We ran DD-r2SCAN on a hydrogen–oxygen defect pair (H_i–O_i) in alpha-quartz SiO2 (total magnetization (μB): 0 for q = +1, 1 for q = 0, metastable minimum for q = 0) and found that its mass-weighted atomic displacement between the relaxed +1 and 0 charge states is 4.66 amu^½ Å and its maximum ionic displacement between the +1 and 0 charge states is 0.60 Å.
When PO adsorption on Si-terminated MnP-type RhSi(011), axes ordered b < a < c is calculated with optB88-vdW//rev-vdW-DF2 (remark: the same calculation in rev-vdW-DF2 missed its lab check), the E_f [H2O(g)/PH3(g)/H2(g) reference] is -1.58 eV.